r2SCAN run on missing O atom near the interface of amorphous HfO2 with amorphous Al2O3, 0.1 Å into the amorphous Al2O3 from interface 1, total charge 0, reaction: the O vacancy + H2 → 2 H on its cations (remark: one path at one site in one model; not checked against measurements) finished: E_FS − E_IS = -1.19 eV
r2SCAN run on amorphous phase of In-Ga-Zn-O with 1:1:4 cation stoichiometry, O atom (bonded to 1 In and 3 Zn; 3.71 Å from the defect) at interstitial H (charge +1; as a hydroxyl; nearest metals Zn at 2.3 Å, Zn at 2.5 Å, Zn at 2.5 Å, In at 2.6 Å and Ga at 2.7 Å) (remark: not checked against measurements; a learned potential made the glass; without the cell's charged background, about 0.2 eV higher per unit of positive charge; with the core hole its sign may differ) finished: O 1s BE shift (initial state only) vs. mean O BE of the defect-free film = 0.24 eV, O 1s binding energy shift in the initial-state approximation, relative to the same atom without the defect = 0.28 eV
ωB97M-V//r²SCAN+rVV10 run on H2O adsorbed on Si(111), with one CH3 on each top Si atom, coverage 0.87 per nm², intact (remark: not checked against measurements) finished: energy of adsorption, negative when adsorption is favorable = -0.11 eV
transition-state theory on rev-vdW-DF2//r²SCAN+rVV10 run on bare TiN(100), reaction Ru(dmbd)(CO)3 → RuC9H10O3* (in which its C bonds to the surface's N; Ru(dmbd)(CO)3 = tricarbonyl(2,3-dimethylbutadiene)ruthenium), 1.16 nm² cell, gas at 10 Pa (remark: this method missed its lab check on sticking probabilities; the product can fall back, so it assumes a further step that takes 1 s) finished: log10(net TOF / s⁻¹) at 150 °C, without competing reactions = -4.5, log10(net TOF / s⁻¹) at 250 °C, without competing reactions = -6.7, log10(net TOF / s⁻¹) at 350 °C, without competing reactions = -8.3, log10(net TOF / s⁻¹) at 450 °C, without competing reactions = -9.4
PBEsol on HSE06 geometries run on bixbyite In2O3 in Ia-3, no. 206, Co_In center, charge 0, spin 2, on the In site with 6 O at a mean 2.18 Å, about S6 symmetry, nucleus: O with 4 In at 2.14 to 2.21 Å, 4.52 Å from the atom with the most spin, mean of 6 alike finished: isotropic ¹⁷O HFCC = -0.54 MHz, anisotropic ¹⁷O hyperfine coupling constant b (A∥ = a + 2b) = -0.39 MHz, ¹⁷O NQCC = 1.26 MHz, Voronoi atomic spin population ρ = 0.009 electrons
LAK run on V_O in a TiN(001)/a-ZrO2/TiN(001) stack, at interface 1, 2.0 Å away from the last atomic plane of the electrode, bonded to 1×Ti and 3×Zr, 8.6×10¹³ cm⁻² (remark: one site in one model; not checked against measurements) finished: ΔE_f at the gate-electrode Fermi level, O2 molecules as reference = 5.57 eV, scavenging energy for moving this site's O to an interstitial site inside the electrode (negative = favourable) = 7.53 eV, O scavenging energy, site to pre-existing electrode N vacancy (negative if favorable) = 1.08 eV
LAK on r²SCAN geometries run on am-InGaZnO4, Zn atom (bonded to 5 O; 3.38 Å from the defect) at interstitial H (charge -1; as H on metal; nearest metals Ga at 1.7 Å, Zn at 1.7 Å, Zn at 2.8 Å, Ga at 3.1 Å and Zn at 3.2 Å) (remark: such values missed their lab check; a learned potential made the glass; usually not the lowest form at this charge) finished: ⁶⁷Zn quadrupolar coupling constant C_Q = -8.4 MHz
r2SCAN run on water interstitial (H2O or 2 OH) in amorphous In-Ga-Zn oxide of atomic ratio In:Ga:Zn = 3:2:1, at a site beside a void where it rests at charge 0 as two hydroxyls, with O bonded to In at 2.11 Å, In at 2.14 Å, and O bonded to Zn at 1.99 Å, In at 2.06 Å, Fermi level at the conduction band minimum, against water vapour (remark: a learned potential made the glass; not checked against measurements, and a related check on crystals missed; without dispersion; one site in one model) finished: ΔE_f (charge 0) = -1.30 eV
harmonic transition-state theory on r²SCAN+rVV10//rev-vdW-DF2 run on hydrogen transfer from adsorbed SiH2N(C(CH3)(NCH3))(CH3) to the Ru(10-15) surface leaving adsorbed SiHN(C(CH3)(NCH3))(CH3) (remark: the same calculation in rev-vdW-DF2 missed its lab check on barriers) finished: log10 of the rate constant of the forward reaction in s⁻¹ at 200 °C = 12.6, log10 of the rate constant of the forward reaction in s⁻¹ at 300 °C = 12.8, log10 of the rate constant of the forward reaction in s⁻¹ at 400 °C = 13.0, log₁₀(k_−1/s⁻¹), reverse step, per site with θ = 1 for each reacting adsorbate, T = 300 °C = 7.2
ωB97M-V//PBE0-D3(BJ) run on the gas-phase reaction Zn(thd)2 → Zn(thd) + thd, thd: 2,2,6,6-tetramethyl-3,5-heptanedionato (remark: not checked against measurements) finished: BDE at 298 K = 426.0 kJ mol⁻¹, ΔG_rxn at 298 K and 1 bar = 355 kJ mol⁻¹, ΔG_rxn at 500 K and 1 bar = 305 kJ mol⁻¹, ΔG_rxn at 700 K and 1 bar = 255 kJ mol⁻¹
HSE06 on r²SCAN+rVV10 geometries run on 2H-MoTe2 (P63/mmc) with Ta on 12.5% of the Mo sites (1.6×10²¹ cm⁻³), bulk layered crystal, periodic array of neutral dopants, at the undoped r2SCAN+rVV10 lattice, no spin-orbit coupling (remark: this method missed its lab check) finished: optical effective mass along c of the undoped host in the rigid-band approximation at the same hole concentration = 2.51 m0, optical effective mass perpendicular to the c axis of the undoped host in the rigid-band approximation at the same hole concentration = 1.04 m0
r²SCAN+rVV10 run on polar orthorhombic (Pca21) Hf0.5Zr0.5O2 with Al on 6.25% of the cation sites and Ta on 6.25% of the cation sites, stress-free, one quasi-random Hf14Zr14Al2Ta2O64 cell, single domain, axis 1 the long one and 3 along the polarization as counted from fluorite (remark: not checked against measurements) finished: piezoelectric stress coefficient e33 = -1.70 C m⁻², piezoelectric stress coefficient e31 = -2.40 C m⁻², piezoelectric stress coefficient e32 = -1.83 C m⁻², piezoelectric stress coefficient e15 = -0.40 C m⁻², piezoelectric stress coefficient e24 = 0.74 C m⁻²